LiSr<sub>2</sub>CuAs<sub>2</sub> in P-6m2, No. 187 by r²SCAN+rVV10 → static permittivity that screens a point charge 17.6
LiZr2N3 in R3m by r2SCAN meta-GGA → static permittivity that screens a point charge 29.2
Zn<sub>2</sub>Al<sub>3</sub>Sb<sub>3</sub>Te<sub>2</sub> in Imm2, No. 44 by r²SCAN+rVV10 → static permittivity that screens a point charge 11.1
Cd<sub>2</sub>GeSiAsP<sub>3</sub> in P1, No. 1 by r2SCAN meta-GGA → static permittivity that screens a point charge 13.2
Ta3Sb5O16 in P1 by r2SCAN meta-GGA → static permittivity that screens a point charge 28.0
LiBeGaAs<sub>2</sub> in P-4m2, No. 115 by r2SCAN meta-GGA → static permittivity that screens a point charge 12.9
Tl<sub>3</sub>ReO<sub>5</sub> in P2<sub>1</sub>, No. 4 by r2SCAN meta-GGA → static permittivity that screens a point charge 11.0
Zn<sub>3</sub>Al<sub>2</sub>Sb<sub>2</sub>Te<sub>3</sub> in C2, No. 5 by r²SCAN+rVV10 → static permittivity that screens a point charge 11.2
LuMoN<sub>3</sub> in C2/c, No. 15 by r2SCAN meta-GGA → static permittivity that screens a point charge 17.0
Hg<sub>3</sub>Cd<sub>2</sub>Be<sub>5</sub>Te<sub>10</sub> in Pna2<sub>1</sub>, No. 33 by r²SCAN+rVV10 → static permittivity that screens a point charge 11.9
Be3ZnGa4As4Te4 in P2221 by r²SCAN+rVV10 → static permittivity that screens a point charge 11.2
Zn<sub>8</sub>Ga<sub>2</sub>O<sub>11</sub> in P-3m1, No. 164 by r2SCAN meta-GGA → static permittivity that screens a point charge 18.6
Li<sub>2</sub>Ca<sub>6</sub>Mg<sub>3</sub>ZrS<sub>12</sub> in Cm, No. 8 by r²SCAN+rVV10 → static permittivity that screens a point charge 15.6
GaAl<sub>2</sub>Sb<sub>3</sub> in Pmn2<sub>1</sub>, No. 31 by r²SCAN+rVV10 → static permittivity that screens a point charge 12.7
Zn5Ga10Ge5As4P16 in I-4 by r2SCAN meta-GGA → static permittivity that screens a point charge 12.2
BaBeTe2 in I4/mcm by r²SCAN+rVV10 → static permittivity that screens a point charge 12.9
Cs<sub>2</sub>Sn<sub>2</sub>O<sub>3</sub> in I2<sub>1</sub>3, No. 199 by r2SCAN meta-GGA → static permittivity that screens a point charge 8.4
Na<sub>2</sub>LiAlH<sub>6</sub> in P2<sub>1</sub>/c, No. 14 by r2SCAN meta-GGA → static permittivity that screens a point charge 10.3
CaMgTeSe in P2<sub>1</sub>/m, No. 11 by r²SCAN+rVV10 → static permittivity that screens a point charge 14.4
Y<sub>2</sub>Se<sub>3</sub> in C2/m, No. 12 by r²SCAN+rVV10 → static permittivity that screens a point charge 15.3
ZnGaSbTe in Pmn2<sub>1</sub>, No. 31 by r²SCAN+rVV10 → static permittivity that screens a point charge 12.9
LaBi3S6 in P21/m by r²SCAN+rVV10 → static permittivity that screens a point charge 33.8
RbNaLu<sub>2</sub>O<sub>4</sub> in P6<sub>3</sub>/mmc, No. 194 by r2SCAN meta-GGA → static permittivity that screens a point charge 13.3
γ-WO<sub>3</sub> by r2SCAN meta-GGA → static permittivity that screens a point charge 44.0